- diamond(100)-(2×1), with one H on each dimer atom, after replacing 15.8 H per nm² by Br, 1.01 nm² cell: r2SCAN+rVV10 (remark: a rebuilt layer, which a real surface needn't reach; this method missed its lab check on level shifts) shift of the vacuum level from the unmodified surface (against the potential deep in the slab) 2.16 eV
- the aqueous cleavage of the W-O bond of WO2(OH)-OWO2OH (a cluster model of WO3) by acid hydrolysis with H3O⁺, 6 further explicit waters, etchant at 1 mol/L, hydrolysis: PBE0-D3(BJ)/SMD//B3LYP-D4 (remark: this method missed its lab check; the change with temperature is unreliable; the metal has fewer neighbors than in many solids, so may react far more easily than its film; the metal may hold too few waters; ωB97M-V's barriers on metals are below measured ones; forms with a further bridge, which can be much lower, were left out) log10 of the Eyring rate per bond in s⁻¹ (80 °C, 1 mol/L of etchant) 5.4, log10 of the Eyring rate per bond in s⁻¹ (160 °C, 1 mol/L of etchant) 6.8
- non-crystalline In-Zn oxide of metal composition In:Zn = 5:1, O atom (of a hydroxyl; neighbours In at 2.10 Å (which has 5 O), In at 2.23 Å (5 O), In at 2.36 Å (6 O); H at 1.018 Å; 1.02 Å from the defect) at an O vacancy holding two H (charge +2; as one H on metal and a hydroxyl; the missing O was bonded to 2 In and 1 Zn; nearest metals Zn at 1.9 Å, In at 2.3 Å, In at 2.5 Å, Zn at 2.7 Å and In at 3.4 Å): HSE06 on r2SCAN geometries (remark: such values missed their lab check; a learned potential made the glass; the sign means little, as η is near 1) quadrupole coupling C_Q of ¹⁷O 3.56 MHz, field-gradient asymmetry η 0.97
- non-crystalline CaMgSi₂O₆, reaction Si-O + HF → Si-F + H-O of one molecule with one Si-O bond, at one 1.65 Å bond picked as typical, with the attacked Si bonded to 4 O, and the leaving O to 2 Si at an angle of 121° to the bond: rev-vdW-DF2 on r2SCAN+rVV10 geometries (remark: barely checked against measurements; a learned potential made the glass; other bonds change too; probably about 0.2 eV too low, to judge by coupled cluster on molecules; the search is unsure in glasses with a metal) transition-state energy (relative to the free gas and the empty glass) 1.15 eV
- clean TiN(100) surface, Si atom (in Cl2Si; bonded to 2 Cl, and to N and Ti of the surface) of the adsorbed product of the step SiCl3* → SiCl2* + Cl* (earlier: Si2Cl6 dissociates at its bond to SiCl3; SiCl3 = trichlorosilyl), coverage 0.86 per nm²: RPBE ΔSCF on r2SCAN+rVV10 geometries (remark: not checked against measurements; the program warned about the relaxation's electronic state; the product may have lower forms) core-level Si 2p3/2 binding-energy shift (relative to Si bonded to 3 Cl and Si in gaseous Si2Cl6, after adding the adsorbate-free surface's work function) -5.29 eV
- monoclinic HfO₂, Ta incorporated on the Hf sublattice paired with Ba incorporated on the Hf sublattice, net spin 0 μB at charge +1 and 1 μB at charge 0: HISS (remark: a lower electronic state was found; one charge is never the lowest (negative U); the host also self-traps holes; such values missed their lab check) vertical photoionization energy (hole release from charge +1) 6.47 eV
- wurtzite GaN (space group P6₃mc), F incorporated on the N sublattice paired with Al incorporated on the Ga sublattice, charge 0, atom: Al with 1 F at 1.75 Å and 3 N at 1.85 to 1.86 Å, part of the defect: r2SCAN ΔSCF (remark: such values missed their lab check, which had only other elements) core-level Al 2p binding-energy shift (relative to Al on Ga's site at charge 0) 0.58 eV, initial-state part of the Al 2p shift (relative to Al on Ga's site at charge 0) 0.47 eV, final-state (screening) part of the Al 2p shift (relative to Al on Ga's site at charge 0) 0.11 eV
- non-crystalline In-Ga oxide of metal composition In:Ga = 3:1, In atom (bonded to 5 O; 3.00 Å from the defect) at interstitial H (charge -1; as a hydroxyl; nearest metals Ga at 2.3 Å, Ga at 2.4 Å, In at 2.8 Å, In at 3.0 Å and In at 3.1 Å): HSE06 on r2SCAN geometries (remark: such values missed their lab check, which had only other elements; a learned potential made the glass; it may ionize in a larger cell; metals trap two of the electrons, and in HSE06 such forms are almost never as stable as charge +1) quadrupole coupling C_Q of ¹¹⁵In 176 MHz
- HCOOH* → HCOO* + H* on Ru(0001) precovered with 1.3 dmbd nm⁻², 1.59 nm² cell, dmbd: 2,3-dimethylbutadiene: r2SCAN+rVV10//rev-vdW-DF2 (remark: the same calculation in rev-vdW-DF2 missed its lab check on clean surfaces' barriers; the clean surface's cell may differ in width) energy of the transition state less that on the clean surface, both relative to the gas -0.06 eV
- BN (space group F-43m), Cu on B's site, charge -1, 1 unpaired electron, no free-carrier scattering, 1e20 defects/cm³: r2SCAN + T-matrix and Boltzmann transport (remark: this method missed its lab check on dopants that give free carriers; the defect's scattering is probably a little low; leaves out scattering by the defect's spin or reorientation; rough, as its electronic state depends on the k-points; the force constants are rough) lattice thermal conductivity at 300 K (free paths limited by boundaries to 20 nm) 52.0 W/(m K), lattice thermal conductivity at 300 K (free paths limited by boundaries to 100 nm) 113 W/(m K), lattice thermal conductivity at 300 K (free paths limited by boundaries to 1000 nm) 171 W/(m K)
- beta-Si3N4 (space group P63/m), Ge on Si's site next to Si on N's site, charge +2, spin 1/2, on the N site with 3 Si at a mean 1.74 Å, about Cs symmetry, nucleus: N with 3 Si at 1.72 to 1.79 Å, 2.5 Å from the atom with the most spin, mean of 2 alike: HSE06 principal ¹⁴N hyperfine value (smallest in size) 8.25 MHz, principal ¹⁴N hyperfine value (middle in size) 8.35 MHz, principal ¹⁴N hyperfine value (largest in size) 13.8 MHz, core-polarization part of the isotropic ¹⁴N hyperfine coupling -1.59 MHz
- non-crystalline In-Zn oxide of metal composition In:Zn = 1:2, O atom (bonded to 1 In and 3 Zn; 3.84 Å from the defect) at an O vacancy (charge +2; the missing O was bonded to 1 In and 3 Zn; nearest metals Zn at 2.3 Å, In at 2.4 Å, Zn at 2.8 Å, Zn at 2.9 Å and Zn at 3.0 Å): r2SCAN (remark: such values missed their lab check; a learned potential made the glass; the sign means little, as η is near 1) quadrupole coupling C_Q of ¹⁷O 1.30 MHz, field-gradient asymmetry η 0.96